Relaxed structures from a DFT study of Te on Si's site near the interface of pseudomorphic Si0.75Ge0.25 on Si(001)

They can include metastable forms and reference structures, such as a clean host or a free molecule. Learned potentials proposed many of the starting structures, and made any amorphous part.

A periodic cell (Ge30Si209Te, charge +2), relaxed in r2SCAN:
240
Lattice="12.174 0 0 0 12.174 0 0 0 32.9198" pbc="T T T"
Si 7.915 0.598 0.685
Si 11.564 1.854 0.69
Si 3.038 3.032 0.708
Si 6.68 4.286 0.688
Ge 10.344 5.475 0.712
Si 1.83 6.684 0.706
Si 5.47 7.925 0.704
Ge 9.122 9.134 0.711
Ge 0.629 10.309 0.688
Si 4.27 11.565 0.712
Ge 0.014 0.025 2.081
Si 3.66 1.215 2.075
Ge 7.31 2.443 2.077
Si 10.969 3.633 2.099
Si 2.407 4.85 2.056
Si 6.106 6.108 2.05
Si 9.751 7.309 2.112
Si 1.23 8.481 2.102
Si 4.857 9.738 2.082
Si 8.474 10.978 2.082
Ge 4.249 5.497 3.429
Si 7.912 6.71 3.429
Si 1.864 0.609 3.457
Si 5.47 1.797 3.452
Si 9.163 3.029 3.467
Si 0.603 4.275 3.451
Si 11.581 7.895 3.466
Si 3.04 9.136 3.457
Si 6.671 10.354 3.452
Ge 10.308 11.569 3.486
Si 6.089 0.003 4.828
Ge 8.532 4.878 4.84
Si 0.004 6.078 4.844
Si 3.611 7.318 4.829
Si 7.295 8.518 4.778
Si 10.973 9.71 4.815
Si 2.466 10.974 4.813
Si 9.722 1.243 4.88
Ge 1.211 2.434 4.855
Ge 4.87 3.627 4.863
Si 7.889 0.641 6.208
Si 6.708 4.252 6.245
Si 10.381 5.465 6.235
Si 1.822 6.684 6.21
Ge 5.479 7.885 6.188
Ge 9.134 9.083 6.185
Ge 0.619 10.367 6.207
Si 4.262 11.615 6.186
Si 11.538 1.823 6.253
Si 3.032 3.047 6.266
Si 12.17 0.024 7.624
Si 3.655 1.224 7.603
Si 7.305 2.44 7.604
Si 10.96 3.649 7.616
Si 2.427 4.876 7.602
Si 6.083 6.055 7.602
Si 9.721 7.251 7.596
Si 1.208 8.499 7.565
Ge 4.884 9.786 7.58
Ge 8.543 10.978 7.595
Si 1.833 0.619 8.966
Si 5.479 1.848 8.96
Si 9.133 3.022 8.973
Si 0.614 4.265 8.978
Si 4.262 5.446 8.957
Si 7.904 6.651 8.952
Ge 11.548 7.926 8.977
Ge 3.004 9.153 8.976
Si 6.711 10.366 8.976
Si 10.375 11.575 9.008
Si 1.233 2.439 10.326
Si 4.865 3.649 10.347
Si 8.507 4.846 10.319
Si 0.007 6.077 10.347
Ge 7.336 8.517 10.343
Ge 6.12 0.029 10.363
Si 9.73 1.21 10.352
Ge 3.661 7.268 10.37
Si 10.953 9.764 10.395
Si 2.376 10.984 10.362
Ge 11.587 1.788 11.731
Si 3.051 3.007 11.709
Si 6.71 4.215 11.703
Ge 10.321 5.511 11.722
Si 1.789 6.719 11.74
Si 5.49 7.926 11.741
Ge 4.223 11.581 11.742
Si 7.952 0.623 11.773
Si 9.14 9.169 11.767
Si 0.604 10.349 11.755
Si 2.237 4.796 12.99
Si 6.299 6.134 12.996
Si 3.598 1.226 13.145
Si 7.338 2.447 13.123
Si 9.718 7.348 13.122
Si 1.223 8.534 13.121
Si 8.535 10.975 13.147
Ge 10.936 3.649 13.153
Ge 4.892 9.73 13.18
Si 0.003 12.133 13.156
Si 1.815 0.572 14.514
Ge 5.491 1.78 14.496
Si 9.097 3.061 14.542
Te 4.262 5.477 14.529
Ge 11.552 7.96 14.515
Si 3.006 9.158 14.524
Si 6.743 10.361 14.546
Si 10.353 11.557 14.518
Si 0.593 4.243 14.551
Si 7.956 6.718 14.553
Ge 9.722 1.215 15.917
Ge 1.22 2.402 15.922
Si 8.529 4.877 15.909
Ge 0.002 6.087 15.929
Si 7.322 8.539 15.907
Si 10.942 9.779 15.93
Si 2.422 10.962 15.92
Si 6.094 12.134 15.94
Si 4.943 3.475 16.08
Si 3.589 7.499 16.068
Si 7.888 0.595 17.314
Si 11.55 1.827 17.329
Si 3.03 3.033 17.349
Si 6.747 4.285 17.329
Si 10.325 5.468 17.313
Si 5.527 7.942 17.315
Si 9.134 9.134 17.293
Si 0.598 10.362 17.288
Si 4.252 11.557 17.282
Si 1.811 6.695 17.359
Si 12.171 -0.001 18.67
Si 3.662 1.195 18.678
Si 7.311 2.424 18.677
Si 10.949 3.653 18.674
Si 2.447 4.871 18.697
Si 6.084 6.097 18.678
Si 9.737 7.31 18.657
Si 1.207 8.552 18.677
Si 4.866 9.757 18.674
Si 8.516 10.95 18.667
Si 1.822 0.605 20.03
Si 5.481 1.827 20.034
Si 9.133 3.04 20.038
Si 0.601 4.262 20.032
Si 4.269 5.483 20.046
Si 7.919 6.704 20.028
Si 11.557 7.914 20.028
Si 3.042 9.136 20.031
Si 6.697 10.35 20.034
Si 10.344 11.561 20.025
Si 6.09 0.002 21.392
Si 9.739 1.21 21.39
Si 1.217 2.434 21.387
Si 4.872 3.651 21.395
Si 8.519 4.871 21.387
Si 0 6.092 21.388
Si 3.65 7.312 21.394
Si 7.301 8.523 21.392
Si 10.952 9.74 21.388
Si 2.436 10.959 21.394
Si 11.565 1.825 22.746
Si 3.041 3.046 22.747
Si 10.347 5.479 22.744
Si 1.824 6.699 22.748
Si 9.129 9.13 22.749
Si 0.606 10.348 22.746
Si 4.262 11.569 22.749
Si 7.915 0.606 22.751
Si 6.698 4.261 22.75
Si 5.478 7.915 22.751
Si -0.001 0 24.106
Si 3.651 1.22 24.106
Si 7.306 2.433 24.107
Si 10.956 3.652 24.103
Si 2.433 4.872 24.105
Si 6.086 6.087 24.107
Si 9.739 7.303 24.105
Si 1.215 8.524 24.107
Si 4.87 9.742 24.107
Si 8.522 10.956 24.109
Si 1.825 0.611 25.463
Si 5.478 1.826 25.462
Si 9.131 3.042 25.464
Si 0.607 4.263 25.462
Si 4.26 5.478 25.462
Si 7.914 6.694 25.463
Si 11.563 7.913 25.464
Si 3.043 9.133 25.462
Si 6.695 10.347 25.465
Si 10.348 11.566 25.466
Si 6.085 0 26.821
Si 9.74 1.218 26.825
Si 1.217 2.438 26.822
Si 4.869 3.651 26.819
Si 8.519 4.866 26.822
Si 12.172 6.087 26.823
Si 3.651 7.306 26.817
Si 7.306 8.52 26.821
Si 10.957 9.739 26.823
Si 2.435 10.959 26.82
Si 7.909 0.608 28.179
Si 11.567 1.829 28.182
Si 3.045 3.045 28.178
Si 6.692 4.257 28.179
Si 10.345 5.474 28.179
Si 1.827 6.698 28.177
Si 5.478 7.91 28.173
Si 9.13 9.132 28.18
Si 0.611 10.349 28.177
Si 4.259 11.567 28.18
Si 0.005 0.001 29.535
Si 3.652 1.221 29.54
Si 7.299 2.431 29.54
Si 10.956 3.653 29.544
Si 2.437 4.873 29.534
Si 6.079 6.084 29.534
Si 9.734 7.3 29.532
Si 1.221 8.524 29.535
Si 4.872 9.735 29.529
Si 8.521 10.959 29.538
Si 1.828 0.609 30.897
Si 5.474 1.827 30.905
Si 9.124 3.039 30.896
Si 0.616 4.264 30.895
Si 4.256 5.479 30.901
Si 7.903 6.696 30.887
Si 11.564 7.908 30.882
Si 3.054 9.125 30.892
Si 6.691 10.349 30.892
Si 10.351 11.573 30.889
Si 8.496 4.866 32.239
Si 0.019 6.097 32.247
Si 7.276 8.515 32.243
Si 10.953 9.735 32.222
Si 2.473 10.96 32.241
Si 9.743 1.218 32.26
Si 1.22 2.437 32.255
Si 4.857 3.653 32.264
Si 3.65 7.304 32.267
Si 6.086 12.17 32.259

A periodic cell (Ge30Si209Te, charge +2), relaxed in r2SCAN:
240
Lattice="12.174 0 0 0 12.174 0 0 0 32.9198" pbc="T T T"
Si 7.915 0.599 0.685
Si 11.563 1.854 0.69
Si 3.038 3.032 0.708
Si 6.68 4.286 0.687
Ge 10.344 5.475 0.711
Si 1.83 6.685 0.706
Si 5.47 7.925 0.704
Ge 9.121 9.135 0.71
Ge 0.629 10.309 0.688
Si 4.269 11.565 0.712
Ge 0.013 0.025 2.08
Si 3.659 1.215 2.074
Ge 7.31 2.443 2.076
Si 10.969 3.634 2.099
Si 2.407 4.85 2.056
Si 6.106 6.108 2.05
Si 9.751 7.309 2.112
Si 1.23 8.481 2.101
Si 4.857 9.739 2.081
Si 8.474 10.978 2.081
Ge 4.249 5.497 3.429
Si 7.912 6.71 3.429
Si 1.863 0.609 3.457
Si 5.47 1.798 3.452
Si 9.163 3.029 3.466
Si 0.603 4.275 3.451
Si 11.581 7.895 3.466
Si 3.04 9.136 3.457
Si 6.67 10.354 3.451
Ge 10.308 11.568 3.486
Si 6.089 0.003 4.828
Ge 8.533 4.877 4.84
Si 0.004 6.078 4.844
Si 3.611 7.318 4.828
Si 7.295 8.518 4.777
Si 10.973 9.71 4.815
Si 2.466 10.974 4.813
Si 9.722 1.244 4.879
Ge 1.211 2.433 4.855
Ge 4.87 3.626 4.863
Si 7.889 0.642 6.206
Si 6.708 4.251 6.245
Si 10.382 5.464 6.235
Si 1.821 6.684 6.21
Ge 5.479 7.885 6.187
Ge 9.133 9.082 6.184
Ge 0.619 10.367 6.206
Si 4.261 11.615 6.186
Si 11.538 1.823 6.253
Si 3.032 3.047 6.266
Si 12.17 0.024 7.624
Si 3.656 1.224 7.603
Si 7.306 2.44 7.603
Si 10.962 3.648 7.617
Si 2.426 4.875 7.601
Si 6.083 6.054 7.602
Si 9.718 7.249 7.595
Si 1.207 8.5 7.565
Ge 4.884 9.785 7.579
Ge 8.544 10.979 7.591
Si 1.833 0.619 8.966
Si 5.479 1.848 8.96
Si 9.134 3.022 8.973
Si 0.616 4.263 8.981
Si 4.261 5.445 8.956
Si 7.903 6.648 8.954
Ge 11.546 7.925 8.974
Ge 3.005 9.154 8.976
Si 6.713 10.366 8.971
Si 10.375 11.574 9.007
Si 1.238 2.438 10.331
Si 4.865 3.649 10.346
Si 8.504 4.841 10.323
Si 0.004 6.078 10.344
Ge 7.337 8.519 10.338
Ge 6.122 0.026 10.36
Si 9.731 1.21 10.352
Ge 3.66 7.268 10.368
Si 10.954 9.763 10.394
Si 2.377 10.985 10.361
Ge 11.588 1.787 11.732
Si 3.057 3.006 11.714
Si 6.706 4.21 11.708
Ge 10.32 5.509 11.722
Si 1.784 6.72 11.734
Si 5.493 7.927 11.734
Ge 4.225 11.58 11.741
Si 7.953 0.622 11.772
Si 9.141 9.167 11.764
Si 0.605 10.349 11.754
Si 2.235 4.8 12.985
Si 6.295 6.135 12.992
Si 7.316 2.433 13.134
Si 9.717 7.346 13.12
Si 1.223 8.534 13.119
Si 8.539 10.974 13.144
Si 3.623 1.229 13.157
Ge 10.929 3.646 13.153
Ge 4.894 9.728 13.177
Si 0.01 12.135 13.156
Si 1.824 0.575 14.514
Si 5.502 1.746 14.469
Si 9.088 3.056 14.542
Si 0.59 4.242 14.548
Te 4.254 5.49 14.508
Ge 11.551 7.96 14.513
Si 3.007 9.159 14.521
Si 6.745 10.361 14.542
Si 10.357 11.558 14.516
Si 7.954 6.718 14.55
Ge 9.719 1.213 15.915
Ge 1.209 2.4 15.92
Si 8.539 4.881 15.907
Ge 0.007 6.088 15.926
Si 7.323 8.54 15.905
Si 10.942 9.779 15.929
Si 2.42 10.962 15.918
Si 6.087 12.149 15.917
Ge 4.962 3.42 16.082
Si 3.592 7.497 16.061
Si 7.881 0.596 17.306
Si 11.544 1.824 17.328
Si 6.78 4.291 17.348
Si 10.333 5.47 17.311
Si 5.528 7.941 17.311
Si 9.135 9.134 17.291
Si 0.598 10.36 17.286
Si 4.252 11.56 17.273
Si 3 3.017 17.367
Si 1.816 6.695 17.355
Si 3.657 1.185 18.684
Si 7.319 2.42 18.683
Si 10.95 3.653 18.673
Si 2.445 4.872 18.698
Si 6.086 6.1 18.678
Si 9.739 7.31 18.656
Si 1.208 8.551 18.675
Si 4.867 9.759 18.666
Si 8.511 10.951 18.661
Si 12.169 12.171 18.669
Si 1.818 0.6 20.035
Si 5.48 1.827 20.033
Si 9.138 3.039 20.044
Si 0.601 4.263 20.034
Si 4.27 5.482 20.045
Si 7.921 6.706 20.029
Si 11.558 7.915 20.026
Si 3.044 9.138 20.027
Si 6.697 10.35 20.031
Si 10.34 11.561 20.021
Si 6.09 0.001 21.391
Si 9.742 1.209 21.393
Si 1.218 2.434 21.387
Si 4.873 3.65 21.395
Si 8.519 4.872 21.387
Si 12.172 6.093 21.389
Si 3.651 7.313 21.39
Si 7.301 8.525 21.391
Si 10.951 9.741 21.386
Si 2.435 10.956 21.395
Si 11.567 1.824 22.748
Si 3.041 3.046 22.747
Si 10.346 5.48 22.745
Si 1.825 6.699 22.746
Si 5.478 7.915 22.749
Si 9.129 9.131 22.749
Si 0.604 10.346 22.746
Si 4.262 11.568 22.748
Si 7.915 0.607 22.75
Si 6.699 4.261 22.75
Si 0 -0.001 24.107
Si 3.651 1.22 24.105
Si 7.306 2.433 24.106
Si 10.956 3.652 24.103
Si 2.433 4.872 24.104
Si 6.086 6.088 24.106
Si 9.738 7.304 24.105
Si 1.215 8.523 24.106
Si 4.87 9.742 24.106
Si 8.522 10.956 24.11
Si 1.826 0.611 25.463
Si 5.478 1.826 25.462
Si 9.131 3.042 25.463
Si 0.607 4.263 25.462
Si 4.259 5.479 25.462
Si 7.913 6.694 25.463
Si 11.563 7.913 25.464
Si 3.042 9.133 25.461
Si 6.695 10.347 25.465
Si 10.348 11.567 25.466
Si 6.085 0 26.821
Si 9.74 1.219 26.825
Si 1.217 2.438 26.821
Si 4.869 3.652 26.819
Si 8.519 4.866 26.821
Si 12.172 6.087 26.823
Si 3.651 7.306 26.816
Si 7.306 8.52 26.82
Si 10.957 9.74 26.822
Si 2.435 10.959 26.82
Si 7.909 0.609 28.179
Si 11.567 1.83 28.182
Si 3.045 3.046 28.178
Si 6.692 4.258 28.179
Si 10.344 5.474 28.178
Si 1.827 6.699 28.176
Si 5.478 7.91 28.172
Si 9.13 9.132 28.18
Si 0.611 10.349 28.177
Si 4.259 11.567 28.18
Si 0.005 0.002 29.534
Si 3.652 1.221 29.539
Si 7.298 2.432 29.539
Si 10.956 3.654 29.544
Si 2.437 4.873 29.534
Si 6.079 6.084 29.534
Si 9.733 7.301 29.532
Si 1.221 8.525 29.535
Si 4.872 9.735 29.529
Si 8.521 10.959 29.538
Si 1.828 0.61 30.897
Si 5.474 1.827 30.905
Si 9.124 3.04 30.896
Si 0.616 4.265 30.895
Si 4.256 5.48 30.901
Si 7.902 6.696 30.887
Si 11.564 7.908 30.881
Si 3.053 9.125 30.892
Si 6.691 10.349 30.891
Si 10.351 11.573 30.889
Si 8.495 4.866 32.239
Si 0.019 6.097 32.246
Si 7.276 8.515 32.243
Si 10.953 9.735 32.222
Si 2.472 10.96 32.241
Si 9.742 1.218 32.26
Si 1.22 2.438 32.255
Si 4.857 3.654 32.264
Si 3.65 7.304 32.267
Si 6.086 12.171 32.259

A periodic cell (Ge30Si209Te, charge +1, net moment 1 μB), relaxed in r2SCAN:
240
Lattice="12.174 0 0 0 12.174 0 0 0 32.9198" pbc="T T T"
Si 7.915 0.598 0.685
Si 11.564 1.854 0.691
Si 3.038 3.032 0.709
Si 6.681 4.286 0.688
Ge 10.344 5.475 0.711
Si 1.83 6.684 0.707
Si 5.47 7.925 0.705
Ge 9.122 9.134 0.711
Ge 0.629 10.309 0.688
Si 4.27 11.564 0.712
Ge 0.014 0.025 2.081
Si 3.661 1.215 2.075
Ge 7.311 2.443 2.078
Si 10.97 3.634 2.1
Si 2.408 4.85 2.057
Si 6.106 6.107 2.051
Si 9.751 7.308 2.113
Si 1.231 8.48 2.103
Si 4.856 9.738 2.082
Si 8.474 10.977 2.082
Ge 4.25 5.496 3.432
Si 7.912 6.709 3.43
Si 1.865 0.608 3.457
Si 5.471 1.797 3.453
Si 9.164 3.03 3.467
Si 0.604 4.274 3.453
Si 11.581 7.893 3.467
Si 3.04 9.134 3.459
Si 6.67 10.353 3.451
Ge 10.308 11.567 3.487
Si 6.09 0.003 4.829
Ge 8.534 4.877 4.843
Si 0.005 6.077 4.846
Si 3.611 7.317 4.832
Si 7.293 8.517 4.778
Si 10.972 9.707 4.815
Si 2.465 10.973 4.814
Si 9.724 1.245 4.879
Ge 1.214 2.432 4.856
Ge 4.871 3.625 4.866
Si 7.892 0.643 6.205
Si 6.709 4.251 6.25
Si 10.383 5.463 6.238
Si 1.822 6.682 6.213
Ge 5.479 7.884 6.191
Ge 9.132 9.082 6.185
Ge 0.618 10.363 6.206
Si 4.261 11.614 6.187
Si 11.541 1.821 6.253
Si 3.033 3.046 6.269
Si 12.171 0.02 7.624
Si 3.657 1.222 7.604
Si 7.308 2.438 7.605
Si 10.967 3.645 7.617
Si 2.428 4.874 7.606
Si 6.083 6.053 7.607
Si 9.715 7.25 7.597
Si 1.206 8.498 7.568
Ge 4.883 9.786 7.581
Ge 8.544 10.981 7.591
Si 1.833 0.615 8.964
Si 5.481 1.848 8.961
Si 9.14 3.021 8.971
Si 0.618 4.262 8.985
Si 4.262 5.444 8.964
Si 7.903 6.647 8.959
Ge 11.543 7.922 8.975
Ge 3.005 9.15 8.979
Si 6.714 10.368 8.97
Si 10.375 11.573 9.009
Si 1.242 2.433 10.331
Si 8.506 4.835 10.324
Si 0.005 6.078 10.348
Ge 7.333 8.522 10.339
Ge 6.121 0.026 10.363
Si 9.733 1.21 10.354
Si 4.867 3.645 10.352
Ge 3.66 7.269 10.377
Si 10.953 9.761 10.396
Si 2.378 10.984 10.363
Ge 11.589 1.79 11.734
Si 3.053 3.007 11.714
Si 6.712 4.21 11.706
Ge 10.321 5.507 11.726
Si 1.781 6.716 11.735
Si 5.5 7.921 11.738
Ge 4.225 11.578 11.746
Si 7.953 0.621 11.774
Si 9.14 9.163 11.767
Si 0.605 10.348 11.756
Si 2.221 4.793 12.967
Si 6.316 6.131 12.975
Si 7.309 2.431 13.132
Si 9.714 7.344 13.126
Si 1.233 8.534 13.117
Si 8.538 10.97 13.145
Si 3.623 1.232 13.154
Ge 10.929 3.646 13.16
Ge 4.893 9.721 13.176
Si 0.01 12.137 13.156
Si 1.822 0.584 14.514
Si 5.499 1.745 14.472
Si 9.079 3.057 14.541
Si 0.595 4.247 14.541
Te 4.253 5.496 14.505
Si 7.951 6.713 14.546
Ge 11.558 7.958 14.511
Si 3.008 9.161 14.528
Si 6.746 10.351 14.543
Si 10.356 11.557 14.517
Ge 9.716 1.214 15.914
Ge 1.209 2.411 15.92
Si 8.535 4.883 15.909
Ge 0.012 6.086 15.929
Si 7.322 8.529 15.908
Si 10.943 9.777 15.927
Si 2.42 10.966 15.912
Si 6.086 12.147 15.91
Ge 4.971 3.403 16.093
Si 3.579 7.526 16.087
Si 7.877 0.597 17.303
Si 11.545 1.826 17.325
Si 6.778 4.287 17.347
Si 10.332 5.471 17.308
Si 5.522 7.947 17.313
Si 9.133 9.134 17.288
Si 0.6 10.361 17.284
Si 4.252 11.562 17.27
Si 3.006 3.017 17.364
Si 1.814 6.704 17.359
Si 3.653 1.187 18.681
Si 7.321 2.424 18.681
Si 10.95 3.654 18.672
Si 2.442 4.873 18.69
Si 6.088 6.102 18.67
Si 9.736 7.311 18.655
Si 1.202 8.55 18.677
Si 4.871 9.761 18.665
Si 8.51 10.952 18.659
Si 12.169 12.171 18.666
Si 1.817 0.598 20.036
Si 5.479 1.829 20.028
Si 9.14 3.037 20.045
Si 0.602 4.264 20.032
Si 4.27 5.483 20.037
Si 7.918 6.707 20.026
Si 11.553 7.92 20.03
Si 3.043 9.138 20.022
Si 6.696 10.356 20.033
Si 10.339 11.562 20.02
Si 6.091 0.007 21.391
Si 9.745 1.209 21.393
Si 1.217 2.435 21.385
Si 4.872 3.653 21.39
Si 8.52 4.873 21.384
Si 12.171 6.094 21.386
Si 3.651 7.313 21.385
Si 7.301 8.527 21.389
Si 10.945 9.743 21.388
Si 2.433 10.953 21.395
Si 7.916 0.61 22.75
Si 11.569 1.824 22.748
Si 3.041 3.047 22.743
Si 6.698 4.263 22.746
Si 10.346 5.481 22.743
Si 1.824 6.7 22.742
Si 5.476 7.916 22.745
Si 9.125 9.134 22.75
Si 0.602 10.345 22.745
Si 4.261 11.57 22.745
Si 0.001 -0.001 24.107
Si 3.651 1.221 24.102
Si 7.307 2.437 24.105
Si 10.955 3.653 24.102
Si 2.433 4.873 24.101
Si 6.085 6.089 24.103
Si 9.737 7.305 24.104
Si 1.213 8.522 24.105
Si 4.869 9.743 24.103
Si 8.519 10.959 24.11
Si 1.827 0.611 25.463
Si 5.478 1.827 25.46
Si 9.131 3.044 25.463
Si 0.607 4.264 25.46
Si 4.259 5.479 25.459
Si 7.913 6.695 25.462
Si 11.562 7.913 25.464
Si 3.042 9.134 25.459
Si 6.693 10.349 25.465
Si 10.348 11.567 25.465
Si 6.083 0.001 26.82
Si 9.739 1.22 26.824
Si 1.217 2.439 26.82
Si 4.868 3.653 26.817
Si 8.519 4.868 26.821
Si 12.171 6.087 26.822
Si 3.651 7.306 26.815
Si 7.305 8.521 26.819
Si 10.956 9.74 26.821
Si 2.436 10.96 26.819
Si 7.909 0.609 28.178
Si 11.567 1.831 28.181
Si 3.045 3.046 28.177
Si 6.692 4.258 28.178
Si 10.344 5.475 28.178
Si 1.827 6.699 28.175
Si 5.478 7.91 28.172
Si 9.13 9.132 28.179
Si 0.611 10.35 28.176
Si 4.258 11.567 28.18
Si 0.005 0.002 29.534
Si 3.651 1.222 29.539
Si 7.298 2.432 29.539
Si 10.956 3.654 29.544
Si 2.437 4.874 29.533
Si 6.079 6.084 29.533
Si 9.734 7.301 29.532
Si 1.221 8.525 29.535
Si 4.872 9.735 29.529
Si 8.521 10.96 29.538
Si 1.827 0.61 30.897
Si 5.474 1.827 30.904
Si 9.124 3.039 30.896
Si 0.616 4.265 30.895
Si 4.256 5.48 30.901
Si 7.902 6.696 30.887
Si 11.564 7.908 30.881
Si 3.054 9.125 30.892
Si 6.692 10.349 30.891
Si 10.351 11.573 30.889
Si 8.495 4.866 32.239
Si 0.019 6.098 32.246
Si 7.276 8.515 32.243
Si 10.954 9.735 32.222
Si 2.473 10.96 32.241
Si 9.742 1.218 32.26
Si 1.22 2.438 32.255
Si 4.857 3.654 32.264
Si 3.65 7.304 32.267
Si 6.087 12.17 32.258
